Simulation summary

r2SCAN+rVV10 shifted to the HSE06 gap run on Cs2NbI4Cl2 (I4/mmm) finished: ordinary index no at 589 nm (E ⊥ c) = 2.17, refractive index along the c axis at 589 nm = 2.08
r2SCAN + SOC run on CsCeO₅As (C2/c, monoclinic) finished: VB spin splitting = 0.00 meV, valence-band spin-splitting coefficient α = 0.00 eV Å, magnitude of the conduction-band spin splitting = 0.00 meV, spin-splitting coefficient α for conduction electrons = 0.00 eV Å
r2SCAN+U+rVV10 shifted to the HSE06 gap run on VLiRb₂I₆ (C2/m, monoclinic) finished: computed E_onset − Eg = 0.21 eV, direct absorption onset at α = 10 μm⁻¹ = 2.12 eV, α_dir(589 nm) = 9.3 per μm, photovoltaic efficiency limit of a 0.5 μm film from direct optical transitions = 22.0 %
r2SCAN+rVV10 run on GaAg₅Br₈ (I4̄m2, tetragonal) finished: energy above the ground-state hull = 78 meV/atom, E_coh = 2.69 eV/atom, mass density = 4.72 g/cm^3
r2SCAN+rVV10 run on AgRb₂Cs₃Cl₆ (C2/m, monoclinic) finished: Cl 3p orbital occupancy per atom = 5.8, centroid of the occupied Cl 3p PDOS (E_VBM = 0) = -1.70 eV
r2SCAN meta-GGA run on Mg8Ag6Zn (R-3) finished: product of resistivity and electron mean free path along the least favourable axis = 11.6 ×10⁻¹⁶ Ω m²
r2SCAN meta-GGA run on Ag₃F (P2₁/m, monoclinic) finished: B0 = 90 GPa
r2SCAN+U run on V₃Na₅Cl₁₂ (P6̄2m, hexagonal) finished: plasma frequency = 0.53 eV, vF,rms = 0.84 ×10⁵ m/s, product of resistivity and mean free path = 154 ×10⁻¹⁶ Ω m², minimum plasma frequency = 0.14 eV, maximum Drude plasma frequency = 0.89 eV, resistivity–mean free path product along the best axis = 54.1 ×10⁻¹⁶ Ω m²
r2SCAN meta-GGA run on YIr4Sn6 (I-42m) finished: ε1 at 633 nm = 14, imaginary part of the relative permittivity at 633 nm = 12
r2SCAN+rVV10 run on Pm₂NdTl₃S₆ (C2/m, monoclinic) finished: cell volume per atom = 27 Å³/atom
HSE06 hybrid DFT run on SnMgSc₂C (P4/mmm, tetragonal) finished: computed Eg (with SOC) = 0.00 eV
r2SCAN meta-GGA run on Gd3ZrO (Pm-3m) finished: E_f = -1.1 eV/atom